tetragonal Mn6AlGaC2 (space group P4/mmm) was studied in WC (remark: doubtful: it includes the strain energy of another functional's geometry), where its energy of formation equals -0.20 eV per atom.
Within MACE-MPA-0+D3(BJ) (machine-learned potential), CsRbPt3S4 (space group Cmmm) is found to have an energy of formation of -0.78 eV per atom.
trigonal Cu2AgF3 (space group P-3m1) was studied in PBEsol, where its energy of formation equals -0.84 eV per atom.
monoclinic Sc2HfSiO7 (space group Cm) was studied in MACE-MPA-0+D3(BJ) (machine-learned potential), where its energy of formation equals -3.50 eV per atom.
Within PBE, tetragonal In4Te (space group P-421c) (remark: doubtful: it includes the strain energy of another functional's geometry) is found to have an energy of formation of 0.02 eV per atom.
Within PET-OMat-S (machine-learned potential), orthorhombic Y3Sc4GaN8 (space group Pmmm) is found to have an energy of formation of -1.57 eV per atom.
trigonal Au2BiInO4 (space group P-3m1) was studied in vdW-DF-cx (remark: doubtful: it includes the strain energy of another functional's geometry), where its energy of formation equals -0.88 eV per atom.
Within PBEsol, inverse perovskite Ca3SnO is found to have an energy of formation of -1.71 eV per atom.
Within PBE, orthorhombic WMo3Ag2Pt2 (space group Pmm2) (remark: doubtful: it includes the strain energy of another functional's geometry) is found to have an energy of formation of 0.16 eV per atom.
Within PBE, tetragonal NbWO4 (space group I-4m2) (remark: doubtful: it includes the strain energy of another functional's geometry) is found to have an energy of formation of -2.14 eV per atom.
tetragonal Mg4AlNbO8 (space group I-4) was studied in LDA (remark: doubtful: it includes the strain energy of another functional's geometry), where its energy of formation equals -2.96 eV per atom.
Within r2SCAN, trigonal Y3Sc2InN6 (space group P3m1) is found to have an energy of formation of -1.66 eV per atom.